Q: What does MACE-MPA-0 (machine-learned potential) give for GaAl3SbAs3 (space group P3m1, trigonal) ((0001) plane strained biaxially by +2.4%, remaining dimensions unchanged)?
A: The energy difference ΔE with respect to the unstrained lattice is 12.95 meV atom⁻¹ and the half-trace of the in-plane stress tensor (compression negative) is 3.223 GPa.

Task: estimate the r2SCAN result for AuIn (space group Pnma) (+3.6% uniaxial strain along [100], other dimensions held).
Answer: DOS within ~0.2 eV of EF 0.309 states/eV per atom and applied uniaxial stress (σ > 0 for tension) 3.130 GPa